DFT results

## Mo (No. 229), substitutional Sc (Mo site) at the mixed-character 1/2⟨111⟩ dislocation with 71° between line and Burgers vector, slip vector 1/2⟨111⟩ on (110), line sense along ⟨111⟩, one defect per 8.1 Å of dislocation length
GGA-PBEsol results
shortest interatomic distance to Sc at the core: 2.75 angstrom
Löwdin charge on Sc at the dislocation core: 0.23 e
separation between the most favourable binding site and the centre of the dislocation core: 2.3 angstrom
percentage excess in Voronoi volume at its preferred site in the pristine core: 12.4 %